Computed values

| Compound | Case | Theory | Remark | Result |
|---|---|---|---|---|
| the gas-phase reaction CH3CHNC(CH3)NC(CH2)CH3 → CH3C(CH2)NCCH3 + CH3CHN | - | r2SCAN-D4//PBE0-D3(BJ) | not checked against measurements | reaction enthalpy at 298 K 304.1 kJ/mol |
| gas-phase reaction Sn(tBu)(NMe2)3 + NH3 → Sn(tBu)(NH2)(NMe2)2 + HNMe2 | - | CCSD(T)//PBE0-D3(BJ) | not checked against measurements | reaction enthalpy at 298 K 0.4 kJ/mol |
| gas-phase reaction Zr(OEt)4 + H2O → Zr(OH)(OEt)3 + EtOH | - | ωB97M-V//PBE0-D3(BJ) | not checked against measurements | reaction enthalpy at 298 K 9.8 kJ/mol; Gibbs energy of reaction at 298 K and 1 bar -5 kJ/mol; Gibbs energy of reaction at 500 K and 1 bar -17 kJ/mol; Gibbs energy of reaction at 700 K and 1 bar -30 kJ/mol |
| gas-phase reaction Te(iBu)2 → TeH(iBu) + Me2C=CH2 | - | CCSD(T)//PBE0-D3(BJ) | not checked against measurements | reaction enthalpy at 298 K 81.4 kJ/mol |
| gas-phase reaction HfCpCl3 + Si(NH2)(OSiH3)3 → Hf(NH2)Cl3 + Si(OSiH3)3(cyclo[CHCHCHCHCH]) | second reactant: a molecular model of an amino group on oxide; surface modeled: silicon oxynitride | PW6B95-D3(BJ)//ωB97X-D3(BJ) | not checked against measurements | reaction enthalpy at 298 K 139.2 kJ/mol |
| the gas-phase reaction Ti(nBu)(NMe2)3 → TiH(NMe2)3 + C4H8 | C4H8: 1-butene | r2SCAN-D4//PBE0-D3(BJ) | not checked against measurements | reaction enthalpy at 298 K 116.9 kJ/mol |
| oxidative addition RhH(CO)3(g) + SiH2Cl2(g) → RhH(SiH2Cl)Cl(CO)3(g) | - | PW6B95-D3(BJ)//ωB97X-D3(BJ) | the same calculation in ωB97M-V missed its lab check on transition metals' reaction enthalpies | reaction enthalpy at 298 K 12.5 kJ/mol |
| gas-phase oxidative addition Ru(acac)2(CO) + SiH4 → RuH(SiH3)(acac)2(CO) | acac: acetylacetonate | PW6B95-D3(BJ)//ωB97X-D3(BJ) | the same calculation in ωB97M-V missed its lab check on transition metals' reaction enthalpies; a species has a lower, rearranged form | reaction enthalpy at 298 K 5.1 kJ/mol |
| gas-phase reaction TeH(NEt2) → TeH(NHEt) + C2H4 | - | CCSD(T)//PBE0-D3(BJ) | not checked against measurements | reaction enthalpy at 298 K 75.1 kJ/mol |
| gas-phase reaction WO2I → WO2 + I | - | rev-vdW-DF2//PBE0-D3(BJ) | not checked against measurements | reaction enthalpy at 298 K 318.8 kJ/mol |
| gas-phase formation of Mo(SiH3)Br3 and HBr from MoBr4 and SiH4 by silylation | - | CCSD(T)//ωB97X-D3(BJ) | not checked against measurements | reaction enthalpy at 298 K 86.0 kJ/mol |
| gas-phase reaction SiMe(NMe2)3 + NH3 → SiMe(NH2)(NMe2)2 + HNMe2 | - | PBE0-D3(BJ) | not checked against measurements | reaction enthalpy at 298 K 4.9 kJ/mol; reaction entropy at 298 K and 1 bar 30 J/(mol K) |